Calculated properties

r2SCAN run on tetragonal PtFeTi2Sb2(110) surface (I-42d), 4.3 Å film finished: computed lowest direct band-gap energy E_dir = 0.285 eV